When orthorhombic MoPd (Pmma, #51) is calculated with PET-OMAD-S (machine-learned potential), the energy of formation is -0.03 eV/atom.